Calculated properties

LiVC2O6 [R-3] by PBEsol+SOC => net magnetic moment 0.20 μB per atom
CrAlF$_6$ [#123], P4/mmm order with 67% unlike pairs by DFT (PBEsol) => net magnetic moment 0.38 μB per atom
HfFe$_2$In [#123], on the lattice of TiFe2In by DFT-LDA => net magnetic moment 0.15 μB per atom
KMnCl3 [Pm-3m], -3% biaxial strain in the (111) plane, other dimensions held by HISS => net magnetic moment 0.00 μB per atom